Calculated properties

ScMg2Pt (311) surface [Fm-3m] / r2SCAN / surface energy σ 0.7 J/m^2
elpasolite Cs2NaScBr6 [Fm-3m] / r2SCAN+rVV10 / magnetization M 0.0 μB/atom